First-principles data

Formula & Space group & Case & Theory & Minimum Zr–Zr nearest-neighbor distance [Å] & Shortest Zr–Mo distance [Å] & Minimum Mo–Mo nearest-neighbor distance [Å] \\
\hline
Mo & Im-3m & randomly placed Zr atoms on Mo sites, 12.0 per 100 lattice sites & PBEsol & 2.78 & 2.69 & 2.59 \\